{"compound": "Sc5Y3O4", "space_group": "C2", "method": "DFT-PBEsol", "heat of formation [eV/atom]": -2.01}
{"compound": "Al4PtSi", "space_group": "R-3m", "method": "hybrid DFT (HSE06)", "remark": "doubtful: it includes the strain energy of another functional's geometry", "heat of formation [eV/atom]": -0.52}
{"compound": "CuAgHgSnSe4", "space_group": "I-4", "method": "PET-MAD-S 1.6 (machine-learned potential)", "heat of formation [eV/atom]": -0.31}
{"compound": "CaPdTe", "space_group": "F-43m", "method": "RPA@r2SCAN", "heat of formation [eV/atom]": -1.16}
{"compound": "BaSbBiO6", "space_group": "P312", "method": "DFT-PBEsol", "heat of formation [eV/atom]": -1.69}
{"compound": "Li6SbAs", "space_group": "P4/nmm", "system": "2 + 2 superlattice", "method": "PET-OMAD-S (machine-learned potential)", "heat of formation [eV/atom]": -0.68}
{"compound": "CoFe2Ge", "space_group": "P4/mmm", "method": "DFT-PBEsol", "heat of formation [eV/atom]": -0.13}
{"compound": "Ag3K3As2", "space_group": "R-3m", "method": "DFT-PBEsol", "heat of formation [eV/atom]": -0.33}
{"compound": "ordered SrS0.25Se0.75", "space_group": "R-3m", "method": "optPBE-vdW", "heat of formation [eV/atom]": -2.22}
{"compound": "CuRuNbTa", "space_group": "P2/m", "method": "hybrid DFT (HSE06)", "heat of formation [eV/atom]": -0.12}
{"compound": "Cd3CaO4", "space_group": "Pm-3m", "method": "DFT (r2SCAN)", "heat of formation [eV/atom]": -1.76}
{"compound": "Pb4GeS4Se", "space_group": "R3m", "method": "hybrid DFT (HSE06)", "heat of formation [eV/atom]": -0.47}
{"compound": "Sc2O", "space_group": "I41/amd", "method": "DFT (r2SCAN)", "heat of formation [eV/atom]": -2.17}
{"compound": "Al5P3Sb2", "space_group": "I-4m2", "method": "PET-OMAD-S (machine-learned potential)", "heat of formation [eV/atom]": -0.33}
{"compound": "Zn4SSe2Te", "space_group": "C2/m", "method": "hybrid DFT (HSE06)", "heat of formation [eV/atom]": -0.49}
{"compound": "V2BiYO8", "space_group": "I-4m2", "method": "hybrid DFT (HSE06)", "heat of formation [eV/atom]": -2.57}
{"compound": "Pt2ZrS2Se4", "space_group": "Cm", "method": "r2SCAN+D3(BJ)", "heat of formation [eV/atom]": -0.84}
{"compound": "AlRbCs2F6", "space_group": "Fm-3m", "method": "SCAN+rVV10", "heat of formation [eV/atom]": -3.51}
{"compound": "TiGe", "space_group": "P63/mmc", "method": "RPA@r2SCAN", "heat of formation [eV/atom]": -0.42}
{"compound": "CaIn2Se4", "space_group": "I422", "method": "BEEF-vdW", "heat of formation [eV/atom]": -0.89}
{"compound": "Cd2Pb2S3Se", "space_group": "R-3m", "method": "PET-OMAD-S (machine-learned potential)", "heat of formation [eV/atom]": -0.52}
{"compound": "TaNb3C2N2", "space_group": "P-6m2", "method": "MS1", "heat of formation [eV/atom]": -0.79}
{"compound": "ZnKSb", "space_group": "F-43m", "method": "DFT (r2SCAN)", "heat of formation [eV/atom]": -0.23}
{"compound": "SnCdAg2S3Se", "space_group": "Cm", "method": "vdW-DF3-opt1", "heat of formation [eV/atom]": -0.38}
{"compound": "CoV6Se2", "space_group": "P-62m", "method": "SCAN", "remark": "doubtful: it includes the strain energy of another functional's geometry", "heat of formation [eV/atom]": -0.23}
{"compound": "Rh2BaO6", "space_group": "P-31m", "method": "MS1", "heat of formation [eV/atom]": -1.30}
{"compound": "ZrZnK2S4", "space_group": "P2/m", "method": "DFT (r2SCAN)", "heat of formation [eV/atom]": -1.47}
{"compound": "HfSn2Se6", "space_group": "C2/m", "method": "vdW-DF-cx", "heat of formation [eV/atom]": -0.66}
{"compound": "SnIn2CdSr", "space_group": "I4mm", "method": "SevenNet-0 (machine-learned potential)", "heat of formation [eV/atom]": -0.33}
{"compound": "Pb3GaIn2Zn2Sr2", "space_group": "C2", "method": "hybrid DFT (HSE06)", "heat of formation [eV/atom]": -0.27}
{"compound": "CsIF6", "space_group": "R-3m", "method": "DFT-PBEsol", "heat of formation [eV/atom]": -2.04}
{"compound": "BaSrCu4", "space_group": "P6/mmm", "method": "hybrid DFT (HSE06)", "remark": "doubtful: it includes the strain energy of another functional's geometry", "heat of formation [eV/atom]": -0.04}